Compound & Space group & Method & n-type DOS effective mass [m_0] & N$_c$ at 300 K [cm^-3] & Splitting between the lowest and second-lowest conduction bands [eV] & Hole mass [m_0] & Hole density-of-states effective mass [m_0] & N$_V$ (300 K) [cm^-3] \\
\hline
Sr$_8$As$_5$Br & I-4 & r2SCAN+rVV10 & 0.35 & 5.1e+18 & 0.22 & 0.85 & 1.3 & 3.8e+19 \\